Simulation summary

vacant O site in amorphous InGaZnO4 (270 K/ps quench); HSE06 (relaxed in HSE06) + transition-state theory with r²SCAN prefactors (remark: a learned potential made the glass; not checked against measurements); std. dev. over samples of the defect's diffusion activation energy, q = +2, 100–400 °C 0.28 eV
interstitial H in amorphous Ga-Zn oxide (Ga:Zn = 1:1); DD-PBE0 + transition-state theory with r²SCAN prefactors (remark: a learned potential made the glass; the activation energy is too high, to judge by measurements); std. dev. over samples of the defect's diffusion activation energy, q = +1, 100–400 °C 0.13 eV
interstitial H in amorphous In-Ga-Zn oxide (In:Ga:Zn = 3:2:1); HSE06 (relaxed in HSE06) + transition-state theory with r²SCAN prefactors (remark: a learned potential made the glass; the activation energy is too high, to judge by measurements); std. dev. over samples of the defect's diffusion activation energy, q = +1, 100–400 °C 0.20 eV